According to r²SCAN, AgY5S4 in No. 12 has a volume per atom of 22.1 A^3/atom.
According to r²SCAN, Rh2Y2Ge in No. 15 has an average Bader volume of Y of 15.7 Å³, an average Bader volume of Rh of 23.4 Å³ and an average Bader volume of Ge of 21.0 Å³.
At the r2SCAN+rVV10 level, PdTa2Se4S2 in No. 12 shows a density of states at the Fermi energy of 0.14 per eV per atom.
According to r²SCAN, PtRh3W in No. 2 has an unscreened plasma frequency of 4.05 eV, a √⟨v_F²⟩ of 3.10 ×10⁵ m/s, a product of electrical resistivity ρ and carrier mean free path λ of 10.0 ×10⁻¹⁶ Ω m², a smallest intraband plasma frequency of 3.49 eV, a maximum plasma energy ħω_p of 4.60 eV and a ρλ product along the best axis of 8.09 ×10⁻¹⁶ Ω m².
At the r2SCAN+rVV10 level, Sr4Sb2S in No. 64 shows a bulk-to-shear modulus ratio of 1.84, a compressional wave velocity of 3.87 km s⁻¹, a shear wave velocity of 2.17 km s⁻¹, an average sound speed v_avg of 2.42 km s⁻¹, a Debye temperature (ΘD) of 217 K and a κ_min of 0.42 W/m·K.
According to r²SCAN, the 193Ir Mössbauer spectrum of Sc6IrGa3 in P21/m has an Ir IS vs. Ir metal of 1.77 mm/s.
At the r²SCAN level, Al2Co2YB in No. 123 shows a μ_Co of 0.71 Bohr magnetons and a μ_B of -0.03 Bohr magnetons.
At the r²SCAN level, TiZrMg2 in No. 99 shows a lightness in the CIE L*a*b* color space of 84, a color coordinate a* of 0.00, a color parameter b* of -1 and a CIELAB chroma C* of 1.
At the r2SCAN+rVV10 shifted to the HSE06 gap level, C19H15BBrNO2 in No. 2 shows a n(589 nm) at 18° from the a axis of 1.77, a refractive index n for 589 nm light polarised nearly perpendicular to (010) of 1.98 and a 589 nm refractive index for polarization 29° off the c-axis of 2.28.
According to r2SCAN+rVV10, SnY4PSe2 in No. 10 has an Y 4d orbital occupancy per atom of 2.0, a Sn 5s orbital occupancy per atom of 1.3, a Sn 5s-band center vs. EF (occupied states) of -7.57 eV, a Sn 5p orbital occupancy per atom of 3.2, a Sn 5p-band center vs. EF (occupied states) of -1.82 eV and a P 3p orbital occupancy per atom of 4.0.
At the r²SCAN level, PtSi2 in Cmce shows a formation energy per atom of -0.33 eV atom⁻¹.
According to r²SCAN, CrNi12Sb3 in P4/mmm has a volume per atom of 12.2 A^3/atom.
According to r2SCAN+U, SrPb2PuO6 in C2/m has an average QTAIM charge of Sr of 1.65 e, an average QTAIM charge of Pb of 1.32 e, an average QTAIM charge of Pu of 2.66 e and an average QTAIM charge of O of -1.16 e.
According to r²SCAN, SnPd3Ca in No. 63 has an average Bader volume of Ca of 14.2 Å³, an average Bader volume of Pd of 21.2 Å³ and an average Bader volume of Sn of 19.6 Å³.
At the r2SCAN+rVV10 shifted to the HSE06 gap level, PtPd3K2Se6 in No. 166 shows a refractive index perpendicular to the c axis at 589 nm of 4.82 and a RI at 589 nm (along c) of 3.57.
According to r²SCAN, GaCa2Si in No. 38 has a volume-normalized absorption cross section of a small nanosphere in water (400–700 nm) of 15 μm²/μm³ and a volume-normalized absorption cross section of a small nanosphere in water (700–1350 nm) of 5.4 μm²/μm³.
According to r²SCAN, Co2Fe2Y in No. 139 has a volume-normalized absorption cross section of a small nanosphere in water (400–700 nm) of 14 μm²/μm³ and a volume-normalized absorption cross section of a small nanosphere in water (700–1350 nm) of 5.2 μm²/μm³.
According to r²SCAN, In2(HPO3)3 (indium phosphite) in No. 176 has a second-order elastic constant C11 of 24.9 GPa, a second-order elastic constant C12 of 10.3 GPa, a second-order elastic constant C13 of 11.9 GPa, a second-order elastic constant C33 of 92.9 GPa and a second-order elastic constant C44 of 18.6 GPa.
At the r²SCAN level, ZnTi2N MAX phase shows a Ti 3d orbital occupancy per atom of 2.8, a Ti 3d-band center vs. EF (occupied states) of -2.32 eV, a Zn 3d orbital occupancy per atom of 9.9, a Zn 3d-band center vs. EF (occupied states) of -6.92 eV, a N 2p orbital occupancy per atom of 4.1 and a N 2p-band center vs. EF (occupied states) of -5.56 eV.
At the r2SCAN+rVV10 level, TaCs3Se4 in No. 62 shows an electron effective mass m* of 2.30 m₀.
According to r2SCAN+U, Ru2CoCsO8 in No. 148 has a formation energy per atom of -1.17 eV atom⁻¹.
At the r²SCAN level, Cu9Mg2Eu in No. 194 shows a Eu 5d orbital occupancy per atom of 2.3, a Eu 5d-band center vs. EF (occupied states) of -3.25 eV, a Eu 4f orbital occupancy per atom of 6.8, a Eu 4f-band center vs. EF (occupied states) of -0.42 eV, a Cu 3d orbital occupancy per atom of 9.8 and a Cu 3d-band center vs. EF (occupied states) of -3.20 eV.
According to r2SCAN+U, PuCeCl6 in No. 174 has an absolute value of the spin moment μS at the Ce site (SOC included) of 0.98 Bohr magnetons, an absolute value of the spin moment μS at the Pu site (SOC included) of 4.64 Bohr magnetons and a total spin magnetic moment with spin-orbit coupling of 5.84 μB per formula unit.
According to r²SCAN, GaCoTi in No. 189 has a reflectance at 450 nm of 58 %, a reflectance at 550 nm of 58 %, a reflectance at 633 nm of 58 % and a reflectance at 650 nm of 58 %.